{"formula": "Cd2MgS3", "sg": "Cmc21", "xc": "Boltzmann transport at a constant relaxation time (r²SCAN's bands fitted to HSE06's, with spin-orbit coupling)", "n-type power factor anisotropy at 600 K (best-axis peak over worst-axis value at the same doping)": 1.1, "thermoelectric power factor (PF) anisotropy ratio, best/worst axis, with hole doping optimised for the best axis (T = 600 K)": 1.3, "hole complexity factor at 600 K and p = 10²¹ cm⁻³": 2.2}